- BAlSb2 (#156): PET-OMAD-S (machine-learned potential) softest optical mode frequency at q = 0 (negative if unstable) 41.14 cm-1
- AlInCu2Pt2 (#187): PET-OMat-S (machine-learned potential) softest optical mode frequency at q = 0 (negative if unstable) -54.07 cm-1
- NbSe2, 2D sheet, uniaxial ε = +1% along the shortest lattice translation: GGA-PBE softest optical mode frequency at q = 0 (negative if unstable) 140.0 cm-1
- WNbAlC (P-3m1): PET-OMat-S (machine-learned potential) softest optical mode frequency at q = 0 (negative if unstable) 66.74 cm-1
- TiWO4 (#65): PET-OMat-S (machine-learned potential) (remark: doubtful: it relaxed to a cell whose proportions differ from the given one's by over 8%) softest optical mode frequency at q = 0 (negative if unstable) -278.5 cm-1
- HgSb3 (#221): LDA softest optical mode frequency at q = 0 (negative if unstable) -56.00 cm-1
- ZrGeTe (#129), uniaxial [001] strain of -2.4%: PET-OMat-S+D3(BJ) (machine-learned potential) softest optical mode frequency at q = 0 (negative if unstable) 101.2 cm-1
- NbP (I41md), -1.5% uniaxial strain along [001]: optB88-vdW softest optical mode frequency at q = 0 (negative if unstable) 165.5 cm-1